First-principles data

crystal; system; functional; remark; result
amorphous SiO2 bearing 4.1 OH per nm², with adsorbed InCl3; coverage 0.69 per nm², intact; r2SCAN+rVV10; "one small patch, and a learned potential made the glass; the surface is metastable, as it has a lower form"; "shortest In_ads–O_surf bond distance 2.19 angstrom; shortest O-H···Cl hydrogen bond length, from surface H to acceptor Cl 2.22 angstrom; largest In-Cl bond length change, adsorbed minus free molecule 0.083 angstrom"
InEt3 adsorbed on hydroxylated wurtzite ZnO(10-10), with 3.0 terminal OH, 3.0 bridging OH and 3.0 H2O per nm²; coverage 0.75 per nm², intact; r2SCAN+rVV10; -; "shortest In_ads–O_surf bond distance 2.29 angstrom; largest In-C bond length change, adsorbed minus free molecule 0.033 angstrom"
InMe2Cl adsorbed on hydroxylated α-Al2O3(0001), with 15.3 bridging OH per nm²; coverage 0.73 per nm², intact; r2SCAN+rVV10; -; "shortest In_ads–O_surf bond distance 2.24 angstrom; shortest O-H···Cl hydrogen bond length, from surface H to acceptor Cl 2.19 angstrom; largest In-Cl bond length change, adsorbed minus free molecule 0.174 angstrom; largest In-C bond length change, adsorbed minus free molecule 0.028 angstrom"
InMe3 adsorbed on amorphous Si2N2O with 1.7 NH2, 3.4 OH and 3.4 NH per nm²; coverage 0.85 per nm², intact; r2SCAN+rVV10; "one small patch, and a learned potential made the glass; the surface is metastable, as it has a lower form"; "shortest In_ads–O_surf bond distance 2.37 angstrom; largest In-C bond length change, adsorbed minus free molecule 0.021 angstrom"
(3-dimethylaminopropyl)dimethylindium adsorbed on bare bixbyite In2O3(111); coverage 0.56 per nm², intact; r2SCAN+rVV10; "partly dissociated, with a bond stretched by over 18%; electrons probably enter the slab's conduction band, so it's sensitive to the cell and method; a lower structure may have been missed"; "shortest In_ads–O_surf bond distance 2.12 angstrom; shortest C_ads–O_surf bond distance 1.44 angstrom; largest In-C bond length change, adsorbed minus free molecule 1.520 angstrom; largest C-N bond length change, adsorbed minus free molecule 0.016 angstrom; largest change in C-C bond length on adsorption -0.011 angstrom"